When Sr2RuH6 (space group Fm-3m) is calculated with r²SCAN, the density is 4.29 g/cm³, the energy above competing phases is -260 meV/atom and the cohesive energy is 3.36 eV/atom. In experiments on Sr2RuH6 (Fm-3m), the density is 4.25 g/cm³ (fluorite-type metal lattice).
When monoclinic gallium vanadium oxide (GaV$_{3}$O$_{9}$) (space group C2/c) is calculated with r²SCAN+U+rVV10, the calculated least direct gap is 2.88 eV.
We ran the RPA on a reaction (on r²SCAN's orbitals) on Heusler Rh2MnSn (space group Fm-3m) and found that its energy to give off solid Mn by the RPA is 1.21 eV per Mn atom.
We ran HSE on B3 zinc(II) oxide and found that its formation energy is -1.5 eV/atom. In the lab, ZnO (P63mc) shows a formation enthalpy of -349.6 kJ/mol.
We ran OFR2 on hexagonal manganese aluminum silicide (MnAl$_{2}$Si) (space group P6$_{3}$/mmc) and found that its formation energy is -0.3 eV/atom.
We ran r²SCAN+rVV10 on NaCl-type lanthanum monosulfide and found that its density is 5.62 g/cm³, its cohesive energy is 6.10 eV/atom and its states at Fermi level is 0.575 per eV per atom. Experimentally, it has a density of 5.61 g/cm³ (x-ray) and a cohesive energy of 281.16 kcal/mol, or 6.0961 eV per atom.
When FeB-type HfSi (space group Pnma) is calculated with r²SCAN, the density is 10.13 g/cm³, the energy above competing phases is -84 meV/atom, the cohesive energy is 6.37 eV/atom and the states at Fermi level is 0.19 per eV per atom. Experimentally, it has a density of 10.28 g/cm³ (X-ray).
We ran r²SCAN+U on triclinic As$_{2}$Cu$_{5}$O$_{10}$ (space group P$\bar{1}$) and found that its density is 5.30 g/cm³ and its energy above competing phases is 8 meV/atom.
When ScCoSn (space group Pnma) is calculated with r²SCAN+DMFT at 600 K with a fixed double counting, paramagnetic, the paramagnet's gap by DMFT is 0.0 eV, the mass enhancement by DMFT is 1.42, the electronic heat capacity coefficient γ by DMFT, per formula unit is 4.8 mJ/(mol K²), the largest instantaneous local moment along one axis by DMFT is 1.43 μB and the paramagnet's largest lasting local moment along one axis by DMFT is 0.26 μB.
We ran r²SCAN+rVV10 on orthorhombic barium manganese tin sulfide (BaMnSnS$_{4}$) (space group Fdd2) and found that its largest atomic moment is 4.18 μB, its magnetisation is 0.00 T and its lead of parallel spins over the best other order is -8 meV per magnetic atom.
We ran r²SCANh on anti-K2NiF4-type As$_{2}$Ca$_{4}$O and found that its net magnetic moment is 0.0 μB/atom.
We ran r²SCAN on the (001) surface of Pd3Cu5 (space group Cmmm) and found that its surface energy is 1.7 J/m2.
When rhombohedral rubidium barium oxide (Rb$_{2}$Ba$_{2}$O$_{3}$) (space group R$\bar{3}$m) is calculated with r²SCAN, the formation energy is -2.0 eV/atom.
We ran HSE on orthorhombic SSeSi (space group Ima2) and found that its calculated band gap is 3.2 eV.
We ran r²SCAN+DMFT at 600 K, paramagnetic on monoclinic copper molybdenum oxide (Cu$_{3}$Mo$_{2}$O$_{9}$) (space group P2$_{1}$/m) (double counting: following, bands: r2scan, kelvin: 600) and found that its lasting local moment by DMFT is 0.86 μB and its instantaneous local moment by DMFT is 0.947 μB.
We ran the RPA on the bulk modulus (on r²SCAN's orbitals) on rhombohedral calcium aluminum arsenide (CaAl$_{2}$As$_{2}$) (space group R$\bar{3}$m) and found that its bulk modulus by the RPA is 68.2 GPa.
When hexagonal Tc-Co compound Tc$_{3}$Co (space group P6$_{3}$/mmc) is calculated with GGA-PBEsol, the volume is 13 Å³/atom.
When the (102) surface of Mg2SnSiN4 (space group I-42m) is calculated with r²SCAN, the ionization energy is 5.1 eV.
When monoclinic sodium chromium fluoride (Na$_{2}$CrF$_{4}$) (space group P2$_{1}$/c) is calculated with r²SCAN+U (remark: the magnetic order is undecided), the largest atomic moment is 3.09 μB, the magnetisation is 0.53 T and the lead of parallel spins over the best other order is 1 meV per magnetic atom.
When trigonal magnesium arsenide is calculated with AFQMC on cohesion (against r²SCAN), the correction by AFQMC to the cohesive energy is -0.05 eV per atom.
We ran r²SCAN on a (01$\bar{1}$5)-oriented surface of rhombohedral AsGaInP (space group R3m) (remark: may be polar) and found that its surface energy is 0.9 J/m2.
When half-Heusler yttrium palladium bismuthide is calculated with r²SCAN, the net magnetic moment is 0.0 μB/atom.
When tetragonal calcium beryllium nitride (CaBe$_{2}$N$_{2}$) (space group I4/mcm) is calculated with r²SCAN, the bulk modulus is 121 GPa.
We ran r²SCAN on cubic copper nickel telluride (CuNi$_{2}$Te$_{4}$) (space group Fd$\bar{3}$m) and found that its bulk modulus is 75 GPa.